CaS3 [P-421m] by DFT-HSE06 => calculated least direct gap 2.65 eV
ScHfSn [P4/nmm] by DFT-r2SCAN => elongation of the equilibrium shape 1, flatness of the equilibrium shape 1.734, share of the equilibrium shape on its main form of face 41 %, mean surface energy of the equilibrium shape 1.19 J/m², formation energy of a 5 nm particle -0.317 eV per atom, sphericity of the equilibrium shape 0.86
ScAl7N8 [Cm] by r2SCAN+rVV10 => bulk modulus 201 GPa
LaCuOS [P4/nmm] by DFT-r2SCAN => shear modulus 43 GPa, Young's modulus 112 GPa
FeNbTe3 [P21/m], (100) surface by r2SCAN+rVV10 => work function 4.80 eV
Cu24CrSn3W4S32 [I-42m] by DFT-r2SCAN => volume 18.6 Å³/atom
Fe3Co4Ga [P4/mmm], neutral Va_Co defect by r2SCAN with the RPA's correction => energy of a vacancy of Co with the RPA's correction 1.52 eV
CaScH5 [C2/c] by DFT-r2SCAN => shear modulus 36 GPa, Young's modulus 90 GPa
Ag2HgSiTeSe3 [P1], neutral Va_Ag defect by r2SCAN+rVV10 => change of the net moment by a vacancy 0.00 μB
YMoO3 [Pnma] by r2SCAN, with HSE06's ε∞ => static dielectric constant 18.9
scheelite-type BaWO4 [I41/a] by DFT-r2SCAN => depth of the self-trapped hole's level 2.29 eV, hole self-trapping energy 0.60 eV, depth of the level of a hole self-trapped on O 2.29 eV
Sr2LaO3 [Immm] by DFT-r2SCAN => elongation of the equilibrium shape 1.02, flatness of the equilibrium shape 1.01, share of the equilibrium shape on its main form of face 28 %, mean surface energy of the equilibrium shape 0.576 J/m², formation energy of a 5 nm particle -2.864 eV per atom, sphericity of the equilibrium shape 0.92
La4Pd8Au16H [P4/mmm], no spin by DFT-r2SCAN => density 14.02 g/cm³, cohesive energy 4.16 eV/atom, states at Fermi level 0.264 per eV per atom
Cd3BeTe4 [P-43m], (100) facet by DFT-r2SCAN => surface energy 0.40 J/m2
SrCa7Ti8O24 [I-4m2], (112) facet by DFT-r2SCAN => surface energy 1.48 J/m2
KLiF2 [P4/nmm] by DFT-r2SCAN => electronic permittivity by r2SCAN 1.98
Cu2InAlSeS3 [P1] by DFT-HSE06 => formation energy -0.78 eV/atom
YMgNi [Cmcm] by DFT-r2SCAN => volume 21.2 Å³/atom
Zr3AlO [Cmcm] by r2SCAN+rVV10 => calculated band gap 0.00 eV
FePtSb4 [P21/c] by DFT-r2SCAN => bulk modulus 92 GPa
Zr2IrCu [Pmc21] by DFT-r2SCAN => formation energy -0.60 eV/atom
Zn2TeSe [R3m] by HSE06+D3 => volume 24.8 Å³/atom
Zr3Pd15Si2 [P4/mmm] by DFT-r2SCAN => density 9.94 g/cm³, energy above competing phases 67 meV/atom, cohesive energy 5.08 eV/atom, states at Fermi level 0.29 per eV per atom
Nb4VNi4P4 [I4/m] by DFT-r2SCAN => share of the equilibrium shape on {001} 2.3 %